Simulation summary

[DFT-HSE06] theta-Al2O3, Mg_{Al}–H_{i} pair, lowest-energy configuration for each charge state (remark: the pair may not be bound; not checked against measurements): formation enthalpy change ΔH_f of the defect (q = -2, E_F = E_VBM) at -1.5% hydrostatic volumetric strain = 220 meV, formation enthalpy change ΔH_f of the defect (q = -2, E_F = E_VBM) at +1.5% hydrostatic volumetric strain = -216 meV, ΔE_form (-2% biaxial strain, (001) plane, q = -2, E_F at VBM) = 402 meV, ΔE_form (+2% biaxial strain, (001) plane, q = -2, E_F at VBM) = -403 meV, formation energy change ΔE_form at the VBM for defect charge -2 (uniaxial stress ∥ [100], -1% strain) = 75 meV, formation energy change ΔE_form at the VBM for defect charge -2 (uniaxial stress ∥ [100], +1% strain) = -70 meV
[PBE0-D3(BJ)//ωB97X-D3(BJ)] dissociative (e, 2e) ionisation of an isolated Fe(allyl) molecule into allyl⁺ and atomic iron (remark: not checked against measurements; a ground state's spin is unsure): thermochemical onset at 0 K = 9.63 eV
[r2SCAN-D4//PBE0-D3(BJ)] gas-phase reaction BMe3(NH2Me) → BMe3 + MeNH2 (remark: this method missed its lab check): bond dissociation enthalpy (BDE) at 298 K = 73.4 kJ/mol
[DFT-HSE06] La,Si-codoped polar orthorhombic (Pca2_1) ZrO2 with La on 6.25% and Si on 3.12% of the cation sites and compensating vacancies on 1.56% of the O sites, fully relaxed (zero stress), one Zr29La2SiO63 SQS realization, single ferroelectric domain, Voigt axes 1 ∥ long lattice vector and 3 ∥ P counted from fluorite (remark: not checked against measurements; the polar phase is strongly distorted): elastic stiffness coefficient c11 (Voigt notation) = 269 GPa, elastic stiffness coefficient c22 (Voigt notation) = 360 GPa, elastic stiffness coefficient c33 (Voigt notation) = 365 GPa, elastic stiffness coefficient c23 (Voigt notation) = 124 GPa, elastic stiffness coefficient c13 (Voigt notation) = 89 GPa, elastic stiffness coefficient c12 (Voigt notation) = 103 GPa
[DFT-r2SCAN] C_Si at the Σ11 (113)[1-10] symmetric tilt grain boundary in CaF2-type NiSi2, solute coverage of one atom per 0.72 nm² (remark: not checked against measurements; the solute relaxes over 1 Å off that site): impurity segregation energy at the most favourable site with respect to a substitutional lattice site in bulk NiSi2 (negative = exothermic) = -1.91 eV
[DFT-r2SCAN] Ge-I, C_{i}: carbon Bader net charge at a total defect charge of +1 = -1.30 e, carbon Bader net charge at a total defect charge of 0 = -1.42 e, carbon Bader net charge at a total defect charge of -1 = -1.31 e
[r2SCAN with a full core hole] amorphous In-Ga-Zn-O (In:Ga:Zn = 1:2:1), O atom (neighbours Ga at 1.93 Å (which has 4 O), Ga at 2.09 Å (6 O), In at 2.14 Å (6 O), In at 2.33 Å (6 O)), defect-free, melt-quenched sample 3, broadened by 1 eV, energy scale aligned to the experimental peak of ZnO (remark: not checked against measurements; a learned potential made the glass): O K-edge σ_abs at peak 1 of 2 = 1.19 Mb, O K-edge absorption cross section at the 2nd of 2 peaks = 0.92 Mb
[r2SCAN+rVV10] Al(111) (clean surface), P atom (bonded to 3 H, and to Al of the surface) of intact adsorbed PH3, areal coverage of 0.91 per square nanometer: P–H bond length = 1.41 Å, P–Al bond length to the surface = 2.52 Å, Δz above the uppermost heavy atom of the adsorbate-free surface = 2.7 Å
[DFT-r2SCAN] amorphous indium-zinc oxide (1:3 In:Zn), Zn atom (with a share of the trapped electrons; neighbours O at 1.95 and 1.96 Å; nearest metal In at 2.72 Å; 1.53 Å from the defect) at an O vacancy holding one H (charge -1; as H on metal; the missing O was bonded to 1 In and 3 Zn; nearest metals Zn at 1.5 Å, Zn at 2.0 Å, Zn at 2.1 Å, In at 2.1 Å and In at 3.5 Å) (remark: not checked against measurements; a learned potential made the glass; it may ionize in a larger cell; metals trap two of the electrons, and in HSE06 such forms are almost never as stable as charge +1; without the cell's charged background, about 0.2 eV higher per unit of positive charge; with the core hole its sign may differ): initial-state ΔBE(Zn 1s) vs. the Zn mean in the defect-free film = 1.14 eV, defect-induced initial-state shift in the Zn 1s binding energy of the same atom = 0.50 eV
[ωB97M-V/SMD//B3LYP-D4 with 12 explicit outer waters plus a DLPNO-CCSD(T) correction found without them] [TaCl(OH)4(H2O)](aq) + H⁺(aq) + Cl⁻(aq) = [TaCl2(OH)3(H2O)](aq) + H2O (remark: not checked against measurements, and ωB97M-V/SMD's mean absolute error on binding constants is 1.8 log units): log_10 K (25 °C) = -2.5
[DFT-r2SCAN] low-density amorphous InGaZnO4 (5.24 g/cm³) with one O atom replaced by N, E_F at the CBM, chemical potentials referenced to ½N2 and ½O2 (remark: a learned potential made the glass; not checked against measurements, and a related check on crystals missed; a single hole may be bound too weakly): site-to-site variation (standard deviation) of ΔH_f for the defect with charge 0 = 0.15 eV
[PBE0-D3(BJ)//ωB97X-D3(BJ)] gaseous AlMe2(NMe2), name: (dimethylamido)dimethylaluminium (remark: not checked against measurements): adiabatic ionisation energy = 7.57 eV